[scalar-relativistic r²SCAN] isolated neutral Ne–As atom pair, lowest state identified, negative values mean the arsenic end is negative: dipole moment (1 Å apart) = -4.33 D, dipole moment (1.1 Å apart) = -4.20 D, dipole moment (1.2 Å apart) = -3.98 D, dipole moment (1.3 Å apart) = -3.69 D, dipole moment (1.4 Å apart) = -3.34 D, dipole moment (1.5 Å apart) = -2.98 D
[scalar-relativistic r²SCAN] isolated neutral C–Cd atom pair, lowest state identified, negative values mean the cadmium end is negative: dipole moment (1.6 Å apart) = 2.30 D, dipole moment (1.8 Å apart) = 2.57 D, dipole moment (2 Å apart) = 2.79 D
[scalar-relativistic r²SCAN] isolated neutral He–Al atom pair, lowest state identified, negative values mean the aluminum end is negative: dipole moment (0.25 Å apart) = -0.09 D, dipole moment (0.3 Å apart) = 0.00 D, dipole moment (0.35 Å apart) = 0.12 D, dipole moment (0.4 Å apart) = 0.17 D, dipole moment (0.45 Å apart) = -1.62 D, dipole moment (0.5 Å apart) = -1.74 D
[scalar-relativistic r²SCAN] isolated neutral C–F atom pair, lowest state identified, negative values mean the fluorine end is negative: dipole moment (0.05 Å apart) = 0.35 D, dipole moment (0.07 Å apart) = -0.49 D, dipole moment (0.1 Å apart) = -0.90 D, dipole moment (0.125 Å apart) = -1.21 D, dipole moment (0.15 Å apart) = -0.44 D, dipole moment (0.2 Å apart) = -0.78 D
[ωB97X-D3(BJ)] gaseous Cu(acac)Cl, acac: acetylacetonate: dipole moment = 6.90 D
[ωB97M-V without VV10//ωB97X-D3(BJ)] gaseous ZrCl2Br2, name: dibromodichlorozirconium: dipole moment = 0.11 D
[scalar-relativistic r²SCAN] isolated neutral B–Os atom pair, lowest state identified, negative values mean the osmium end is negative: dipole moment (0.5 Å apart) = -1.34 D, dipole moment (0.6 Å apart) = -1.14 D, dipole moment (0.7 Å apart) = -1.11 D, dipole moment (0.8 Å apart) = -1.49 D, dipole moment (0.9 Å apart) = -0.14 D, dipole moment (1 Å apart) = 1.05 D
[scalar-relativistic r²SCAN] an isolated pair of neutral V and Sb atoms, lowest electronic state found, positive if the Sb end is positive: dipole moment (1.2 Å apart) = -1.70 D, dipole moment (1.3 Å apart) = -1.54 D, dipole moment (1.4 Å apart) = -0.39 D, dipole moment (1.5 Å apart) = -1.19 D, dipole moment (1.6 Å apart) = -1.83 D, dipole moment (1.8 Å apart) = -2.64 D
[scalar-relativistic r²SCAN] isolated neutral Y–Sn atom pair, lowest state identified, negative values mean the tin end is negative: dipole moment (0.7 Å apart) = -4.44 D, dipole moment (0.8 Å apart) = -5.36 D, dipole moment (0.9 Å apart) = -5.89 D, dipole moment (1 Å apart) = -6.46 D, dipole moment (1.1 Å apart) = -6.82 D, dipole moment (1.2 Å apart) = -6.86 D
[scalar-relativistic r²SCAN] isolated neutral Cu–La atom pair, lowest state identified, negative values mean the lanthanum end is negative: dipole moment (0.3 Å apart) = 0.97 D, dipole moment (0.35 Å apart) = 0.89 D, dipole moment (0.4 Å apart) = 0.44 D, dipole moment (0.45 Å apart) = 0.16 D, dipole moment (0.5 Å apart) = -0.45 D, dipole moment (0.6 Å apart) = 1.31 D
[ωB97X-D3(BJ)] gaseous CH3SiCl(CH3)SiH3: dipole moment = 2.16 D
[scalar-relativistic r²SCAN] isolated neutral Na–Ir atom pair, lowest state identified, negative values mean the iridium end is negative: dipole moment (2 Å apart) = -5.09 D, dipole moment (2.2 Å apart) = -5.50 D
[ωB97M-V without VV10//ωB97X-D3(BJ)] gaseous V(OH), name: hydroxovanadium: dipole moment = 1.97 D
[ωB97M-V without VV10//ωB97X-D3(BJ)] gaseous Ti(CF3)Cl3, name: trichloro(trifluoromethyl)titanium: dipole moment = 1.56 D
[PBE0-D3(BJ)] gaseous GaF3(PH3): dipole moment = 6.40 D, HOMO energy = -9.82 eV, calculated HOMO-LUMO gap = 8.60 eV, zero-point energy = 87.0 kJ/mol, standard entropy at 298 K = 372 J/(mol K), harmonic wavenumber of the strongest infrared band = 699 cm-1
[PBE0-D3(BJ)] gaseous TeMeCl: dipole moment = 2.45 D, HOMO energy = -6.20 eV, calculated HOMO-LUMO gap = 3.99 eV, zero-point energy = 98.6 kJ/mol, standard entropy at 298 K = 314 J/(mol K), harmonic wavenumber of the strongest infrared band = 376 cm-1
[ωB97M-V without VV10//ωB97X-D3(BJ)] gaseous SiH2Et, name: ethyldihydridosilicon: dipole moment = 0.99 D
[scalar-relativistic r²SCAN] isolated neutral Ga–Pt atom pair, lowest state identified, negative values mean the platinum end is negative: dipole moment (1.4 Å apart) = -0.84 D, dipole moment (1.5 Å apart) = -0.78 D, dipole moment (1.6 Å apart) = -0.73 D, dipole moment (1.8 Å apart) = -0.68 D, dipole moment (2 Å apart) = -0.70 D
[scalar-relativistic r²SCAN] an isolated pair of neutral O and Ga atoms, lowest electronic state found, positive if the Ga end is positive: dipole moment (1.5 Å apart) = 3.18 D
[PBE0-D3(BJ)] gaseous FeCpEt(CO)2: dipole moment = 2.69 D, HOMO energy = -6.78 eV, calculated HOMO-LUMO gap = 6.21 eV, zero-point energy = 444.1 kJ/mol, standard entropy at 298 K = 452 J/(mol K), harmonic wavenumber of the strongest infrared band = 2078 cm-1
[ωB97X-D3(BJ)] gaseous MoO(OSiH2OSiH2OH)Cl3: dipole moment = 3.49 D
[ωB97M-V without VV10//ωB97X-D3(BJ)] gaseous HSO2, name: hydridodioxosulfur: dipole moment = 2.58 D
[ωB97M-V without VV10//ωB97X-D3(BJ)] gaseous HfHCl3, name: trichlorohydridohafnium: dipole moment = 0.15 D
[ωB97M-V without VV10//ωB97X-D3(BJ)] gaseous InCl(OMe), name: chloro(methoxo)indium: dipole moment = 3.50 D